Simulation summary

We ran PBEsol ΔSCF on r2SCAN+rVV10 geometries on an I atom (in a molecule with no bond to the surface; accepting 2 H bonds from O) of intact adsorbed SiH2I2 on amorphous Al2O3 with a surface OH density of 7.2 nm⁻² (areal coverage of 0.90 per square nanometer) (remark: its lab check passed, but had no case like this; one small patch, and a learned potential made the glass; the surface is metastable, as it has a lower form; partly dissociated, with a bond stretched by over 18%; a bond of the surface opens) and found that its core-level I 3d5/2 binding energy (from the vacuum level of the adsorbate-free surface, calibrated to one measured line) is 623.76 eV.